First-principles data

Task: estimate the GGA-PBEsol result for Ga2Ag3Dy (P6/mmm, No. 191) (remark: doubtful).
Answer: density of states within about 0.2 eV of the Fermi level 1.520 states/eV per atom and spin polarisation near the Fermi level -68.10 %